Calculated properties

Crystal  Space group  Method  Remark  Mixing enthalpy (reference states: Rh and Ru, both in space group Fm-3m) [meV per atom]
tetragonal RuRh  P4/mmm  rSCAN  doubtful: it includes the strain energy of another functional's geometry  6.009